DFT results

wurtzite gallium nitride, Mn(Ga)–Ca(Ga) pair, charge -1, spin 2, about Cs symmetry, nucleus: Ga with 4 N at 1.94 to 1.95 Å, 3.12 Å from the atom with the most spin, mean of 2 alike by r²SCAN on HSE06 geometries (remark: the isotropic part lacks core polarization; in a test radical the isotropic part was over 25% off the all-electron value) → isotropic ⁶⁹Ga hyperfine coupling a 11.1 MHz, axial ⁶⁹Ga hyperfine coupling b (A∥ = a + 2b) 0.67 MHz